Computed values

## KCrBr3 (P21/c)
r2SCAN meta-GGA results
density: 3.76 g/cm³
energy above the lowest-energy combination of other phases: -13 meV atom⁻¹
crystal binding energy relative to isolated atoms: 3.08 eV/atom

## Lu3Cu3Sb4 (I-43d)
r2SCAN meta-GGA results
density: 9.48 g/cm³
energy above the lowest-energy combination of other phases: 18 meV atom⁻¹
crystal binding energy relative to isolated atoms: 4.19 eV/atom

## LiSrSb (F-43m)
r2SCAN meta-GGA results
density: 3.52 g/cm³
energy above the lowest-energy combination of other phases: 163 meV atom⁻¹
crystal binding energy relative to isolated atoms: 2.95 eV/atom

## SrRu2Ge2 (Fddd)
r2SCAN meta-GGA results
density: 7.05 g/cm³
crystal binding energy relative to isolated atoms: 4.98 eV/atom
Fermi-level density of states: 0.20 per eV per atom